r2SCAN predicts that a (101) slab of tetragonal NiZn has an adsorption energy of H2O by r2SCAN of -0.32 eV, an adsorption energy of NH3 by r2SCAN of -0.73 eV and an adsorption energy of H2O less that of NH3 by r2SCAN of 0.406 eV.

PBEsol predicts that a (221) slab of A15 V$_{3}$As has a work function of 3.98 eV.